| Crystal | Symmetry | System | Method | Result |
|---|---|---|---|---|
| TiTa2Nb3Ru6 | I4mm, No. 107 | neutral antisite titanium on the niobium sublattice (next to 1 Nb, 8 Ru, 1 Ta and 4 Ti), 24-atom cell, from the pure elements | PET-OMAD-S (machine-learned potential) | ΔEf -1.2 eV |
| Hf4Ti2CN5 | P1, No. 1 | neutral hafnium-site vacancy (site 2 of 4), 24-atom cell | PBEsol | density of electronic states g(E) within roughly 0.4 eV on either side of the Fermi level 0.273 states/eV per atom |